DFT results

monoclinic PdPtGe2S8 [C2/m] by vdW-DF2 (remark: doubtful: it includes the strain energy of another functional's geometry) -> mixing energy relative to PdGeS4 and PtGeS4 in the P2/m structure -0.198 meV per atom